First-principles data

Within r²SCAN+rVV10, a neutral Sn atom on Si's site in H-covered Si(001)-2×1, strained by +3.0% in its plane (2.51 nm² cell) is found to have a mean length of the Sn atom's bonds to the host (in the top atomic layer) of 2.61 Å, a mean length of the Sn atom's bonds to the host (in the second atomic layer) of 2.59 Å, a mean length of the Sn atom's bonds to the host (in the third atomic layer (between the dimer rows)) of 2.59 Å, a mean length of the Sn atom's bonds to the host (in the third atomic layer (under a dimer row)) of 2.56 Å, a mean length of the Sn atom's bonds to the host (in the fourth atomic layer (between the dimer rows)) of 2.58 Å and a mean length of the Sn atom's bonds to the host (in the fourth atomic layer (under a dimer row)) of 2.54 Å.